Computed values

Calculations on a 2D slab of VMoO5 (space group P4/n, tetragonal) (2-layer) with r²SCAN+rVV10 yield an ionization potential of 6.44 eV.